ZnPdMn₂ in P4/mmm, no. 123, +2.4% (001) biaxial strain / r2SCAN meta-GGA (remark: not the ground state) / density of states within about 0.2 eV of the Fermi energy: 0.428 states/eV per atom / average vF: 7.014 10⁵ m/s / spin polarization near the Fermi level: -28.15 % / maximum site-projected spin moment: 4.012 μB
rock-salt HfN in Fm3̄m, no. 225, -1.2% (001) biaxial strain / WC / density of states within about 0.2 eV of the Fermi energy: 0.292 states/eV per atom / average vF: 11.17 10⁵ m/s
C15 Al₂Sc in Fd3̄m, no. 227 / r2SCAN meta-GGA / density of states within about 0.2 eV of the Fermi energy: 0.554 states/eV per atom
PtNiSTe in R3m / r2SCAN+rVV10 / density of states within about 0.2 eV of the Fermi energy: 0.659 states/eV per atom / average vF: 4.757 10⁵ m/s
Cu3Au-type Ni₃Mn / r2SCAN meta-GGA / density of states within about 0.2 eV of the Fermi energy: 0.475 states/eV per atom / spin polarization near the Fermi level: -30.08 % / maximum site-projected spin moment: 3.537 μB [measured: ordered moment = 3.15 μB (for Mn, atomically ordered alloy, approximate value)]
V2TaTiC4 in C2/m / r2SCAN meta-GGA / density of states within about 0.2 eV of the Fermi energy: 0.421 states/eV per atom
SnPb in R3̄m, no. 166 / DFT (PBEsol) / density of states within about 0.2 eV of the Fermi energy: 0.541 states/eV per atom / average vF: 12.66 10⁵ m/s
Ru₃Ta in Pm3̄m, no. 221 / DFT (PBEsol) / density of states within about 0.2 eV of the Fermi energy: 1.156 states/eV per atom / average vF: 4.573 10⁵ m/s